Crystal  Space group  Case  Method  Remark  Binding energy to the step (from its best terrace site to its best step site, positive if it gathers at steps) [eV]  Change in the step energy per length (on moving the Au from the terrace to the step) [meV/Å]  Log10 of the ratio of its best step site's occupancy to its best terrace site's (dilute Boltzmann estimate at 25 °C)  Log10 of the ratio of its best step site's occupancy to its best terrace site's (dilute Boltzmann estimate at 200 °C)  Log10 of the ratio of its best step site's occupancy to its best terrace site's (dilute Boltzmann estimate at 400 °C)
cubic Cu (copper)  Fm-3m  Au impurity on the (111) surface, close-packed A step (square microfacet), unreconstructed vicinal (557) surface, terrace width 12.4 Å, one Au per 7.6 Å of step length  r2SCAN+rVV10 on rescaled PBEsol geometries  this method missed its lab check; the binding is too near zero to tell its sign  0.04  -6  0.7  0.5  0.3